DFT results

| compound | symmetry | system | theory | remark | electron affinity [eV] |
|---|---|---|---|---|---|
| tetragonal Mg3BN3 | #123 | (1 1 0) slab, 8.7 Å thick film | PBEsol | - | 3.31 |
| trigonal BaMg2P2O8 | #147 | (10-11) slab, 12.0 Å thick film | PBEsol | - | 2.03 |
| orthorhombic SrPb2F6 | #71 | (0 0 1) slab, 12.4 Å thick film | sX-LDA | - | 2.07 |
| K2HfH6 | P-62m | (10-10) surface, 16.3 Å film | PBEsol | - | 0.66 |
| Bi2SSeI2 | - | sheet | BLYP | doubtful | 4.11 |
| tetragonal Mg2SnSiP4 | #82 | (1 0 0) slab, 11.6 Å thick film | N12-SX | - | 3.53 |
| MnTiF6 | Fm-3m | (001) surface, 4.0 Å film | HSE06 | - | 4.37 |
| Cs2TlAs | P21/m | (010) surface, 9.9 Å film | WC | - | 1.69 |
| monoclinic Cu2HgSiS3Se | #8 | (0 1 0) slab, 7.8 Å thick film | MS0 | - | 4.43 |
| ReSeTe | - | S_Se center (site 1 of 2) in a sheet, 1/12 substitution | r2SCAN | doubtful | 3.83 |
| BaYb2NiO5 | Immm | (100) surface, 5.5 Å film | r2SCAN | doubtful: the cell isn't fully relaxed | 3.86 |
| tetragonal TiVO4 | #109 | (1 0 0) slab, 9.7 Å thick film | HSE06 | doubtful | 5.09 |
| monoclinic RbHS | #11 | (0 1 0) slab, 10.1 Å thick film | PBEsol | - | 1.72 |
| α-TeVO4 | - | (0 0 1) slab, 6.0 Å thick film | r2SCAN+rVV10 | - | 3.87 |
| triclinic NbSeSI2 | #2 | sheet, 2 ML | r2SCAN+D3(BJ) | - | 3.83 |
| rhombohedral FrKI2 | #166 | (11-20) slab, 13.0 Å thick film | r2SCAN | - | 1.49 |